interstitial hydrogen in amorphous indium tungsten oxide (In:W = 5:1) (q = +1, O–H group with O–In = 2.17, 2.23, 2.26 Å and H···O = 1.75 Å to the next O) was studied in r2SCAN meta-GGA (remark: a learned potential made the glass; this method's wavenumbers just missed their lab check), where its harmonic O–H bond-stretching wavenumber equals 3461 1/cm, its d_O-H equals 0.977 Å and its Bader net charge on hydrogen equals 0.62 e.
interstitial hydrogen in amorphous indium germanium oxide (In:Ge = 5:1) (charge +1, hydroxyl O bonded to In at 2.10 and 2.36 Å, next O at 2.27 Å from H) was studied in r2SCAN meta-GGA (remark: a learned potential made the glass; this method's wavenumbers just missed their lab check), where its harmonic O–H bond-stretching wavenumber equals 3602 1/cm, its d_O-H equals 0.973 Å and its Bader net charge on hydrogen equals 0.57 e.
interstitial hydrogen in amorphous indium silicon oxide (In:Si = 14:1) (q = -1, O–H group with O–In = 2.21, 2.28, 2.44 Å and H···O = 2.2 Å to the next O) was studied in r2SCAN meta-GGA (remark: a learned potential made the glass; this method's wavenumbers just missed their lab check), where its harmonic O–H bond-stretching wavenumber equals 3709 1/cm, its d_O-H equals 0.967 Å and its Bader net charge on hydrogen equals 0.56 e.